First-principles data

Within DFT (r2SCAN), a freestanding 0.99-nm-diameter nanowire oriented along the [111] direction of copper (Cu) in Fm-3m (42 atoms per repeat) is found to have a density of states at the Fermi level of 0.240 states/(eV atom).